DFT results

compound, space group, functional, result
rhombohedral Al1 Hf6 N1, R-3, DFT (r2SCAN), imaginary part of the interband dielectric function at 0.5 eV 50; imaginary part of the interband dielectric function at 0.75 eV 45; imaginary part of the interband dielectric function at 1 eV 33; imaginary part of the interband dielectric function at 1.25 eV 25; imaginary part of the interband dielectric function at 1.5 eV 25; imaginary part of the interband dielectric function at 2 eV 19
NbV3Cr4, P4/mmm, DFT (r2SCAN), imaginary part of the interband dielectric function at 3 eV 31; imaginary part of the interband dielectric function at 5 eV 11